First-principles data

| formula | case | theory | C–H distance in the transition state, breaking bond [Å] | absolute value of the transition-state imaginary frequency, frozen slab [cm-1] | net atomic Bader charges summed over the adsorbate in the transition state [e] | zero-point vibrational energy correction to the forward reaction barrier [eV] |
|---|---|---|---|---|---|---|
| the reaction cyclo[C(CHCH)CHCHCHCHCH]* → cyclo[C(CHC)CHCHCHCHCH]* + H* on Ru(10-15) | - | rev-vdW-DF2 | 1.50 | 709 | -0.95 | -0.15 |
| reaction Mo((CH3)3CN)2(N(CH3)2)2* → Mo((CH3)3CN)2(CH3NCH2)(N(CH3)2)* + H* on Mo(110) precovered with 4.6 O per nm² | supercell area of 1.75 nm² | rev-vdW-DF2 | 1.62 | 868 | -1.59 | -0.15 |